DFT results

DFT-r2SCAN predicts that In7Sn3Bi2 (P2/m, no. 10) has an interband ε2 (3 eV) of 8.0 and an interband ε2 (5 eV) of 1.7.
DFT-r2SCAN gives Ca6ZnIn5 (Cmmm, no. 65) an interband ε2 (0.5 eV) of 22, an interband ε2 (0.75 eV) of 8.8, an interband ε2 (1 eV) of 11, an interband ε2 (1.25 eV) of 14, an interband ε2 (1.5 eV) of 17 and an interband ε2 (2 eV) of 11.